Within DD-RSH-CAM, Ag substituting for Na (site 1 of 2) in Na2Li2NpO5 (Cm) (1 in 8) (remark: doubtful) is found to have a calculated max. energy gap near E_F of 4.897 eV.
Aluminum on the zinc site (site 1 of 2) in Zn6Ag6Sr (C2/m, no. 12) (1 in 12) was studied in SOGGA, where its average DOS within approximately ±0.4 eV of the Fermi level equals 0.320 states/eV per atom.